{"compound": "vacancy-compensated, anion-doped Pca2₁ ZrO2 with N on 3.12% of anion sites and 1.56% of O sites empty", "system": "(111) film at 0% biaxial strain, Zr32O61N2 cell, lowest unconstrained path found for polarization reversal in 32 formula units", "method": "DFT (LDA)", "remark": "not checked against measurements; its saddle is one of uniform reversal", "activation barrier for ferroelectric switching [meV per formula unit]": 24.9}
{"compound": "ordered AlSb0.125As0.875", "space_group": "F-43m", "system": "point defect B(As), ordered alloy, Wyckoff position 4b, coordinated by 4 Al at an average distance of 2.48 Å", "method": "DFT-r2SCAN", "B–Al nearest-neighbour bond length for charge -2 [Å]": 2.10, "displacement of B from the lattice site in charge state -2 [Å]": 0.02}
{"compound": "B4 zinc oxide", "system": "point defect Ir(Zn), charge +1, spin 1, about Cs symmetry, nucleus: O with 4 Zn at 1.95 to 1.97 Å, 4.97 Å from the atom with the most spin, mean of 2 alike", "method": "r2SCAN on HSE06 geometries", "remark": "in a test radical the isotropic part was over 25% off the all-electron value", "isotropic ¹⁷O hyperfine constant A_iso [MHz]": -3.04, "¹⁷O anisotropic HFCC A_aniso (A∥ = A_iso + 2A_aniso) [MHz]": -0.58}
{"compound": "Al0.75Sc0.25N (wurtzite), Ca content 8.33% and Ti content 8.33% of cation sites", "system": "zero stress, one Al28Sc12Ti4Ca4N48 SQS supercell, best unconstrained minimum-energy path found for switching 48 f.u.", "method": "r2SCAN+rVV10", "VTS per cation [Å³]": 23.78, "c/a ratio at the transition state": 1.478, "calculated bandgap (at the transition state) [eV]": 2.07}
{"compound": "(101)-oriented α-cristobalite SiO2 with surface concentrations of 2.4 × 10¹⁴ OSi(CH3)3/cm² and 2.4 × 10¹⁴ OH/cm²", "system": "O atom (in a molecule with no bond to the surface; bonded to C; accepting an H bond from O) of intact adsorbed butanal, adsorbate coverage of 0.61 per nm²", "method": "r2SCAN ΔSCF on r2SCAN+rVV10 geometries", "remark": "its lab check passed, but had no case like this; one of several forms of this termination; at best metastable, as a reacted form is lower", "O 1s BE shift from the substrate line (initial-state part only) [eV]": 0.44}
{"compound": "a-In-Ga-O (cation ratio In:Ga = 2:1)", "system": "O atom (neighbours Ga at 2.08 Å (which has 5 O), In at 2.17 Å (4 O), In at 2.25 Å (5 O), In at 2.32 Å (6 O); 3.05 Å from the defect) at an O vacancy (charge +2; the missing O was bonded to 3 In; nearest metals In at 2.3 Å, In at 2.6 Å, Ga at 2.9 Å, In at 3.3 Å and Ga at 3.4 Å), 1 eV smearing, energy calibration from the experimental ZnO peak position", "method": "r2SCAN with half a core hole", "remark": "such values missed their lab check; a learned potential made the glass", "O K-edge XANES onset energy at σ = 0.25 Mb [eV]": 530.58, "centroid energy of the O K-edge absorption spectrum between 528 and 548 eV [eV]": 538.13, "position of the 1st of 3 absorption peaks at the O K edge [eV]": 532.2, "energy of the 2nd of 3 peaks in the O K-edge XANES [eV]": 534.0, "O K-edge XANES peak position (peak 3 of 3) [eV]": 539.5}
{"compound": "a-InGaZnO4 terminated by OH at an areal density of 6.9 nm⁻²", "system": "band of the antisymmetric C-H stretch of CH3 bonded to C (4 modes per cell) at the reacting site before the step O-H* + O-SiH2(NEt2)* → (O)2SiH2* + HNEt2 (earlier: SiH2(NEt2)2 binds at O-H and loses NEt2 as HNEt2), cell area 1.2 nm²", "method": "rev-vdW-DF2", "remark": "such values missed their lab check in r2SCAN+rVV10; one small patch, and a learned potential made the glass", "intensity-weighted harmonic frequency ΣI_iω_i/ΣI_i [1/cm]": 3009}
{"compound": "wurtzite GaN", "space_group": "P63mc", "system": "Ca on Ga's site next to interstitial F, in its lowest form at each charge", "method": "DFT-HSE06", "remark": "not checked against measurements", "lowest principal value of the defect elastic dipole, q = -2, Fermi energy at the valence-band maximum (expansion positive) [eV]": 22.4, "middle eigenvalue of the elastic dipole tensor, charge state -2, EF at the valence band maximum (positive for lattice expansion) [eV]": 23.4, "maximum principal elastic dipole, charge -2, EF − E_VBM = 0 (positive for expansion) [eV]": 25.6}
{"compound": "amorphous In-Ga-Zn oxide (In:Ga:Zn = 1:3:6)", "system": "O atom (bonded to 1 Ga and 2 Zn at 1.90 to 2.01 Å), defect-free, quenched sample 6", "method": "r2SCAN with semicore states", "remark": "such values missed their lab check; a learned potential made the glass", "C_Q(¹⁷O) [MHz]": 5.01}
{"compound": "Cu", "space_group": "Fm-3m", "system": "cleavage through a sheet of Sn on Cu sites in the (111) plane, 9.04 Sn per nm² or 1 per 2 primitive cells of the plane, neutral cell, cut between atomic planes 2.06 Å apart", "method": "PBEsol on rescaled r2SCAN geometries", "remark": "the same calculation in r2SCAN missed its lab check; the guests by themselves already part the crystal", "change in relaxed work of separation per Sn atom (bulk-to-surface segregation energy, negative if embrittling) [eV]": -1.29, "relaxed (W_sep − W_sep,pure)/W_sep,pure [%]": -57.0}
{"compound": "reactant complex for gas-phase oxidative addition of GeH4 to NiCl2 to give NiH(GeH3)Cl2", "system": "triplet electronic state", "method": "r2SCAN-D4//ωB97X-D3(BJ)", "remark": "not checked against measurements", "relative enthalpy at 298 K (vs. separated reactants) [kJ/mol]": -31.1}
{"compound": "CH2(ads) on PF3-precovered Ir(111) with a PF3 areal density of 2.9 × 10^14 cm⁻²", "system": "surface cell area 1.03 nm²", "method": "rev-vdW-DF2", "remark": "this method missed its lab check on clean surfaces; an adsorbed state may be short-lived", "E_form using CH4 gas and H2 gas as references [eV]": 0.63, "adsorption energy relative to that on the clean surface (positive = destabilized) [eV]": -0.02}